Q: What does r2SCAN-L give for Mg3 Mo1 N3 (space group Cmcm) (+1.6% biaxial strain in the (001) plane)?
A: The density of electronic states g(E) within roughly 0.4 eV on either side of the Fermi level is 0.117 states/eV per atom, the total energy per atom referenced to zero strain is 4.700 meV per atom and the direction-averaged in-plane stress σip (positive for tension) is 4.352 GPa.

Task: estimate the r2SCAN result for Bi1 Fe1 O4 (space group I41/a).
Answer: lattice parameter a 5.097 Å, cell parameter along the c axis 11.29 Å, volumetric mass density 7.445 g/cm³, mean nearest-neighbour distance 1.838 Å, shortest center-to-vertex distance in the Fe coordination polyhedron 1.753 Å and maximum first-shell bond length around iron 1.753 Å

Task: estimate the rVV10 result for C4H4As8 (space group P21/c).
Answer: directionally averaged hole effective mass (harmonic mean) 0.950 m₀

Q: What does r2SCAN+D3(BJ)-ATM+SOC give for K2TaAlO6 (space group P4/mmm) (P4/mmm order with 33% unlike pairs)?
A: The energy relative to the ordered Fm-3m structure is 31.11 meV per atom.

Q: What does r2SCANh give for Ge1 Mg1 Se3 Zn1 (space group P3m1) (at 0.5 GPa)?
A: The calculated E_gap is 0.6 eV.

Task: estimate the PET-MAD-S 1.6 (machine-learned potential) result for Zr3TiHf2Ge4 (space group Amm2).
Answer: bulk modulus B 112 GPa

Q: What does AM05 give for Cs3 F4 Tl1 (space group R3m)?
A: The electron band mass is 0.66 m₀.

Task: estimate the r2SCAN result for Ge1 N1 O2 Sc1 (space group Imma).
Answer: strong-absorption onset (α = 10 μm⁻¹) 3.182 eV, reflectance (589 nm) 20.41 %, RI at 589 nm 2.647, k (589 nm) 0.048, RI at 193 nm 2.332 and k (193 nm) 1.278

Q: What does PBEsol give for O7 Sc2 Sr3 (space group I4/mmm)?
A: The volume is 14 Å³ per atom.

Q: What does PET-OMAD-S (machine-learned potential) give for Al2 Ir1 Mg4 Pt1 (space group P-6m2)?
A: The single-crystal elastic constant C44 is 45.23 GPa, the Hill-averaged Poisson ratio is 0.294, the longitudinal wave velocity of the polycrystalline aggregate is 4.895 km/s, the aggregate shear-wave velocity VS is 2.643 km/s and the ΘD (elastic) is 338.7 K.

Task: estimate the r2SCAN result for ordered Hf0.25Zr0.75O2 (space group I-42m) (+0.75% biaxial strain in the (100) plane).
Answer: calculated lowest direct bandgap 4.751 eV

Q: What does PBEsol give for Ba2 In4 Ir1 Pd1 (space group Amm2)?
A: The formation energy per atom is -0.5 eV per atom.